Ag2 Cu1 Ni9 in C2/m, monoclinic
functional: DFT-LDA
remark: doubtful: it includes the strain energy of another functional's geometry
energy of mixing from Ni3Cu and Ni3Ag in the R-3m structure: 6.149 meV/atom